Simulation summary

Within GFN1-xTB (tight binding), zinc-blende InP (F-43m) (+0.75% biaxial strain in the (001) plane) is found to have an energy relative to the unstrained cell of 0.715 meV/atom and a mean in-plane stress, positive in tension of 0.579 GPa.